Crystal & Space group & Case & Functional & Density of states within about 0.4 eV of the Fermi level [states/eV per atom] \\
\hline
TiW7 & Im-3m & neutral W vacancy defect (next to 8 W), 32-atom cell & r2SCAN-L & 0.599 \\